Calculated properties

DFT-PBEsol run on TaNbO₅ (C2/m), C2/m order with 100% unlike pairs (remark: doubtful: it includes the strain energy of another functional's geometry) finished: E − E(C2/m order, 0% unlike pairs) = 1.258 meV/atom